First-principles data

formula	space group	system	theory	remark	result
tetragonal Zn2Au3Ti	P4/mmm	(110) surface, 4.3 Å thick	WC	-	density of states within about 0.2 eV of the Fermi level 0.613 states/eV per atom; spin polarisation near the Fermi level 12.16 %; largest spin moment on one atom 1.236 μB
Sc2In2S	R-3m	neutral O interstitial, 35-atom cell	PBEsol	-	density of states within about 0.4 eV of the Fermi level 0.565 states/eV per atom
rhombohedral CuAu3Mg4	R-3m	-	MACE-MPA-0 (machine-learned potential)	-	lowest optical phonon at the zone centre (negative if imaginary) 48.72 cm⁻¹
monoclinic AlGa2AsSb2	P2	point defect Ge_Sb (site 3 of 3), 1 out of 8	mBEEF	-	calculated widest gap near the Fermi level 0.582 eV; calculated gap between filled and empty levels 0.000 eV
orthorhombic CuNaF3	Pnma	(001) surface, 10.7 Å thick	HSE06	doubtful: two programs disagree under PBEsol	largest spin moment on one atom 0.835 μB
monoclinic In3PSb2	Cm	-	HSE06	doubtful: it includes the strain energy of another functional's geometry	energy of formation -0.22 eV/atom
tetragonal RuTaHf2	P4/mmm	(110) surface, 9.1 Å thick	MS1	doubtful: it includes the strain energy of another functional's geometry	surface energy 2.11 J/m2
FeCo2Ga	Fm-3m	Au substituting for Fe, 1 in 8	PBEsol	-	substitution energy 1.46 eV
trigonal PoSbBr	P3m1	point defect Sc_Po, 1 out of 9	HSE12	-	net spin moment of the cell 1 μB; largest spin moment on one atom 0.180 μB
rhombohedral RhInF6	R-3	point defect Ru_Rh, 1 out of 4	mTASK	-	calculated widest gap near the Fermi level 1.383 eV; calculated gap between filled and empty levels 1.383 eV
monoclinic Ti3KO6	P21/m	-	r2SCAN	-	energy of formation -3.09 eV/atom
AgCuIn2S4	I-42m	-	r2SCAN	-	volume 22.8 Å³/atom
tetragonal SnGa6Ag	P4/mmm	point defect Mg_Ag, 1 out of 4	PET-MAD-S 1.6 (machine-learned potential)	-	substitution energy -0.34 eV
tetragonal FeCd4OSe4	I-4	-	PBEsol	-	density of states within about 0.4 eV of the Fermi level 0.315 states/eV per atom; spin polarisation near the Fermi level -93.77 %; largest spin moment on one atom 3.205 μB
tetragonal Pt9V2Ti	P4/mmm	point defect Zr_V, 1 out of 8	PBEsol	-	density of states within about 0.4 eV of the Fermi level 0.842 states/eV per atom; spin polarisation near the Fermi level 58.41 %; net spin moment of the cell 9.678 μB; largest spin moment on one atom 1.557 μB
tetragonal InRh2Zr2	P4/mbm	-	r2SCAN	-	energy of formation -0.79 eV/atom